Simulation summary

PdPt$_{7}$ (space group Fm$\bar{3}$m, no. 225) / BLYP / calculated E$_{g}$: 0.0 eV
AlGa3TiO8 (space group Cm), at 10 GPa / OFR2 / calculated E$_{g}$: 2.9 eV
Cr$_{2}$MoNb$_{2}$Ta (space group Cmmm, no. 65), +2.4% biaxial strain in the (010) plane / HSE06 hybrid DFT / calculated E$_{g}$: 0.0 eV
Ag$_{2}$MnPbSe$_{4}$ (space group I$\bar{4}$2m, no. 121) / r2SCAN meta-GGA / calculated E$_{g}$: 0.0 eV
CsF$_{5}$RbSb (space group Amm2, no. 38), -1.6% biaxial strain in the (100) plane / r2SCAN meta-GGA / calculated E$_{g}$: 5.4 eV
Al$_{2}$RhRu$_{2}$Ti (space group P2/m, no. 10) / r2SCAN meta-GGA / calculated E$_{g}$: 0.0 eV
rhombohedral KNbO$_{3}$ (space group R3m, no. 160) / ωB97X / calculated E$_{g}$: 9.3 eV
orthorhombic LaYO3 (space group Pnma), +2.4% biaxial strain in the (001) plane / DD-r2SCANH / calculated E$_{g}$: 7.3 eV